Calculated properties

Formula; Space group; Functional; Shear elastic modulus [GPa]; Young's modulus of elasticity [GPa]
Bi2Sb2Te3; R-3m; r2SCAN+D4; 20; 50
TiW2Os; F-43m; r2SCAN meta-GGA; 147; 376
BaTa2Nb5O9; P4/mmm; DFT (PBEsol); 138; 345
MgHf2CoNi2Sb3; P3m1; r2SCAN meta-GGA; 77; 192
SiP; R3m; r2SCAN+rVV10; 31; 75
NbRhGe; F-43m; r2SCAN+rVV10; 78; 207
Bi2O3F; Amm2; r2SCAN+rVV10; 35; 96
Sb2Se; P-3m1; r2SCAN+D4; 21; 52
MnCo2Al3; P-3m1; r2SCAN meta-GGA; 84; 214
BaHf(BO3)2; R-3; r2SCAN meta-GGA; 43; 113
Ti4In2CN; P-3m1; DFT (PBEsol); 102; 247
RbK3Hg4Sb4Te10Se2; Pm; r2SCAN meta-GGA; 6; 15
schafarzikite-type ZnSb2O4; -; r2SCAN+rVV10; 17; 45
Ni5GeO4(BO3)2; Pnma; r2SCAN+U; 88.2; 229
ordered ZnSe0.5S0.5; P-4m2; r2SCAN meta-GGA; 33; 85
NaCaB4C4; I422; r2SCAN meta-GGA; 71; 178